Calculated properties

DFT (PBEsol) run on NaLiAl2S4 (P3m1), 3 + 3 superlattice (remark: doubtful: it includes the strain energy of another functional's geometry) finished: energy of formation = -1.04 eV/atom
PET-OMat-S+D3(BJ) (machine-learned potential) run on S6 Se1 Sn4 Te1 (C2), superlattice period 2 + 2 (remark: doubtful: it relaxed to a cell whose proportions differ from the given one's by over 8%) finished: energy of formation = -0.36 eV/atom
r2SCAN meta-GGA run on In3GaAl2Sb3As3 (Pmm2), 1 + 1 superlattice (remark: doubtful: it includes the strain energy of another functional's geometry) finished: energy of formation = -0.32 eV/atom
DFT-LDA run on Ge4S2TeSe (Pm), 2 + 2 superlattice (remark: doubtful: it includes the strain energy of another functional's geometry) finished: energy of formation = -0.18 eV/atom
PET-OMAD-S (machine-learned potential) run on Hg1 S1 Se1 Zn1 (P3m1) finished: energy of formation = -0.44 eV/atom
rev-vdW-DF2 run on Mo4SeTe7 (Pm) finished: energy of formation = -0.30 eV/atom
DFT (PBE) run on N2 Ta1 Ti1 (P-6m2) finished: energy of formation = -1.38 eV/atom
PET-OMat-S (machine-learned potential) run on Pt3 Se4 Te2, two-dimensional structure (remark: doubtful: it includes the strain energy of another functional's geometry) finished: energy of formation = -0.37 eV/atom
PET-OMAD-S (machine-learned potential) run on PtPdSiGe (Pc), 2 + 2 superlattice finished: energy of formation = -0.60 eV/atom
DFT (PBEsol) run on Mg3 S4 Se2 Zn3 (R3), superlattice period 1 + 1 finished: energy of formation = -1.05 eV/atom
DFT-LDA run on Cd1 Cu1 In1 Mn1 (P4mm) (remark: doubtful: it includes the strain energy of another functional's geometry) finished: energy of formation = 0.25 eV/atom
PBE+D3(BJ) run on Sb2 Se2 Te1, two-dimensional structure finished: energy of formation = -0.15 eV/atom
vdW-DF-cx run on Al1 Ga1 In1 O6 Sc1 (R3), superlattice period 2 + 2 (remark: doubtful: it includes the strain energy of another functional's geometry) finished: energy of formation = -2.63 eV/atom
DFT (PBEsol) run on Ge1 Hf1 O8 Si1 Sn1 (Cmm2), superlattice period 1 + 1 finished: energy of formation = -2.39 eV/atom
DFT (PBEsol) run on As1 Cd1 La1 Li1 Sb1 (Pmmm), superlattice period 1 + 1 finished: energy of formation = -0.68 eV/atom
r2SCAN meta-GGA run on Al1 As1 In1 Sb1 (R3m) (remark: doubtful: it includes the strain energy of another functional's geometry) finished: energy of formation = -0.36 eV/atom
DFT-LDA run on Pb2 S1 Se1 Sn2 Te2 (Pm), superlattice period 1 + 1 (remark: doubtful: it includes the strain energy of another functional's geometry) finished: energy of formation = -0.36 eV/atom
DFT (PBE) run on MoCrAlC (P63mc) (remark: doubtful: it includes the strain energy of another functional's geometry) finished: energy of formation = -0.14 eV/atom
PET-MAD-S 1.6 (machine-learned potential) run on Ag1 Al2 Cu1 Se4 (Pc), superlattice period 2 + 2 finished: energy of formation = -0.74 eV/atom
SevenNet-0 (machine-learned potential) run on LaCeCu2Sn2 (P-3m1), 1 + 1 superlattice finished: energy of formation = -0.55 eV/atom
MACE-MPA-0 (machine-learned potential) run on TiWAl2Co2 (P-4m2), 2 + 2 superlattice finished: energy of formation = -0.25 eV/atom
PBE+D3 run on Ba1 Li2 Si1 (Pmmn) (remark: doubtful: it includes the strain energy of another functional's geometry) finished: energy of formation = -0.32 eV/atom
DFT (PBEsol) run on Cd1 Mg1 S4 Zn2 (P3m1), superlattice period 1 + 1 finished: energy of formation = -0.91 eV/atom
rev-vdW-DF2 run on ordered WS1.5Te0.5 (P3m1) finished: energy of formation = -0.68 eV/atom
DFT (PBEsol) run on trigonal Mg3As2 finished: energy of formation = -0.61 eV/atom; vs measured: Mg3As2 (phase not stated): formation enthalpy = -88.8 kcal/mol (298 K)
DFT (PBE) run on ordered Ba0.5Sr0.5O2 (P4/mmm), superlattice period 1 + 1 finished: energy of formation = -1.85 eV/atom
DFT (PBE) run on Ir4 Ru1 Ti1 W2 (Pmm2), superlattice period 1 + 1 (remark: doubtful: it includes the strain energy of another functional's geometry) finished: energy of formation = -0.38 eV/atom
RPBE run on Co1 Mn2 Rh1 (Fm-3m) (remark: doubtful: it includes the strain energy of another functional's geometry) finished: energy of formation = -0.10 eV/atom
DFT (PBE) run on B1 In1 N2 (P3m1) (remark: doubtful: it includes the strain energy of another functional's geometry) finished: energy of formation = 0.21 eV/atom
DFT (PBE) run on Co2 Fe2 N1 (P4/mmm) finished: energy of formation = -0.02 eV/atom
DFT (PBEsol) run on Ba1 O6 Pb1 Sn2 (P4/mmm) finished: energy of formation = -1.90 eV/atom
rev-vdW-DF2 run on CoO2, sheet finished: energy of formation = -1.00 eV/atom